Simulation summary

PBEsol gives tin on the bismuth site in rhombohedral AlBiO3 (R3c) (1 out of 8) a net spin moment of the cell of 0.998 μB and a largest spin moment on one atom of 0.344 μB.
vdW-DF-cx predicts that a neutral tantalum vacancy in tantala (Cmmm) (28 atoms per supercell) (remark: doubtful: the moment doesn't fit the electron count, so bands are partly filled on this k-mesh) has a net spin moment of the cell of 2.066 μB and a largest spin moment on one atom of 1.001 μB.
r2SCAN predicts that a neutral chlorine vacancy (site 2 of 2) in RbCsO6Cl2 (R3m) (30 atoms per supercell) has a net spin moment of the cell of 1 μB and a largest spin moment on one atom of 0.367 μB.
PBE predicts that lead on the antimony site in NaSb3F10 (P6_3) (1 out of 6) (remark: doubtful) has a net spin moment of the cell of 1 μB.
PBEsol predicts that Al substituting for Ge (next to 2 Se and 1 Te) in a sheet of Ge4Se3Te (1 in 16) (remark: doubtful) has a net spin moment of the cell of 0.500 μB and a largest spin moment on one atom of 0.070 μB.
PBE predicts that a neutral Sn vacancy in vacancy-ordered double perovskite Cs2SnBr6 (Fm-3m) (36-atom cell) (remark: doubtful: the run may have ended in a false, metastable or unconverged electronic or spin state) has a net spin moment of the cell of 4 μB and a largest spin moment on one atom of 0.790 μB.
HSEsol gives cadmium on the aluminum site in AlGa5P6 (P3m1) (1 out of 4) (remark: doubtful) a net spin moment of the cell of 0.000 μB and a largest spin moment on one atom of 0.000 μB.
PBEsol predicts that N substituting for O (site 6 of 6) in beta′-MoO3 (P21/c) (1 in 24) has a net spin moment of the cell of 1 μB and a largest spin moment on one atom of 0.399 μB.
MS2 gives neutral hydrogen at an interstitial site in B1 lithium chloride (32 atoms per supercell) a net spin moment of the cell of 1 μB and a largest spin moment on one atom of 0.231 μB.
RPBE predicts that In substituting for Mg in MgMnTe2 (P-4m2) (1 in 8) (remark: doubtful) has a net spin moment of the cell of 0.486 μB and a largest spin moment on one atom of 4.554 μB.
HSE06 gives Ca substituting for Lu in LuYO3 (P3m1) (1 in 6) (remark: doubtful) a net spin moment of the cell of 0.500 μB and a largest spin moment on one atom of 0.134 μB.
r2SCAN gives a neutral magnesium vacancy in ordered Mg0.5Zn0.5O (R-3m) (biaxial ε_∥ = +2.4% in (0001) ({111} in cubic indices), 28 atoms/cell) a net spin moment of the cell of 2 μB and a largest spin moment on one atom of 0.171 μB.
LDA predicts that bromine on the sulfur site in Ga4TeSSe2 (P3m1) (1 out of 4) (remark: doubtful) has a net spin moment of the cell of 0.001 μB and a largest spin moment on one atom of 0.000 μB.
PBE predicts that a neutral N vacancy (site 3 of 6) in ZnAl6SnN8 (Pm) (32-atom cell) (remark: doubtful: the moment doesn't fit the electron count, so bands are partly filled on this k-mesh) has a net spin moment of the cell of 0.703 μB and a largest spin moment on one atom of 0.072 μB.
mBJ predicts that neutral hydrogen at an interstitial site in TiZr2HfO8 (Pm) (24 atoms per supercell) has a net spin moment of the cell of 1 μB and a largest spin moment on one atom of 0.803 μB.
PBEsol predicts that nitrogen on the oxygen site (site 2 of 3) in TiSi3O8 (Immm) (1 out of 24) has a net spin moment of the cell of 1 μB.
PBE gives N substituting for O (site 4 of 4) in BaPbTi2O6 (Pmm2) (8.33% N) a net spin moment of the cell of 1 μB and a largest spin moment on one atom of 0.257 μB.
PBE gives carbon on the nitrogen site (4-fold site) in AlBN2 (Pm) (1 out of 16) a net spin moment of the cell of 1 μB and a largest spin moment on one atom of 0.520 μB.
PBE predicts that a neutral silicon vacancy (site 2 of 4) in ordered Sn0.2Si0.8C (P3m1) (30 atoms per supercell) (remark: doubtful: the moment doesn't fit the electron count, so bands are partly filled on this k-mesh) has a net spin moment of the cell of 1.659 μB and a largest spin moment on one atom of 0.280 μB.
PBE predicts that a neutral silver vacancy in CuAgNa2O4 (Pm) (+0.5% biaxial strain in the (100) plane of the ordered structure, 32-atom supercell) has a net spin moment of the cell of 2.931 μB and a largest spin moment on one atom of 0.484 μB.
PBE+D3 gives a neutral Ga vacancy in GaAlP2 (P3m1) (36-atom cell) a net spin moment of the cell of 1.072 μB and a largest spin moment on one atom of 0.145 μB.
PBE gives gold on the cadmium site in ordered Cd0.5Mg0.5Cl2 (I-4) (1 out of 5) a net spin moment of the cell of 0.999 μB and a largest spin moment on one atom of 0.417 μB.
PBE predicts that vanadium on the molybdenum site (next to 6 Se) in ordered MoS0.5Se1.5 (P3m1) (1 out of 8) (remark: doubtful: the moment doesn't fit the electron count, so bands are partly filled on this k-mesh) has a net spin moment of the cell of 0.675 μB and a largest spin moment on one atom of 0.379 μB.
PBEsol gives a neutral iron vacancy (site 1 of 2) in Fe3MnF8 (Cmmm) (24 atoms per supercell) (remark: not the ground state) a net spin moment of the cell of 32 μB and a largest spin moment on one atom of 4.471 μB.
r2SCAN predicts that neutral hydrogen at an interstitial site in rhombohedral graphite (carbon) (R-3m) (-0.75% biaxial strain in the (0001) plane, 32-atom supercell) (remark: doubtful) has a net spin moment of the cell of 0.490 μB and a largest spin moment on one atom of 0.060 μB.
PBEsol predicts that a neutral tantalum vacancy (site 2 of 3) in ordered Ta1.5Nb0.5O5 (Amm2) (28 atoms per supercell) has a net spin moment of the cell of 5 μB.
vdW-DF2 predicts that Ag substituting for Ca in CaMgF4 (P4/mmm) (1 in 4) has a net spin moment of the cell of 1 μB and a largest spin moment on one atom of 0.563 μB.
rVV10 gives Al substituting for Ge (site 2 of 2) in ScGe2SbTe5 (P3m1) (1 in 8) (remark: doubtful: the moment doesn't fit the electron count, so bands are partly filled on this k-mesh) a net spin moment of the cell of 0.544 μB and a largest spin moment on one atom of 0.085 μB.
SCAN gives a neutral strontium vacancy in strontium orthotitanate (Fmmm) (-2% biaxial strain in the (110) plane of the ordered structure, 35-atom supercell) a net spin moment of the cell of 2 μB and a largest spin moment on one atom of 0.199 μB.
PBE gives indium on the molybdenum site in a sheet of ordered W0.5Mo0.5S2 (with 25% indium and +1% equibiaxial strain in the sheet plane) (remark: doubtful) a net spin moment of the cell of 0.948 μB.
PBEsol predicts that a neutral tantalum vacancy in NbTaLi2O6 (R3) (40 atoms per supercell) has a net spin moment of the cell of 5 μB and a largest spin moment on one atom of 0.820 μB.
PBEsol gives titanium on the scandium site (site 2 of 2) in scandium aluminate (R3) (1 out of 8) a net spin moment of the cell of 1 μB and a largest spin moment on one atom of 0.558 μB.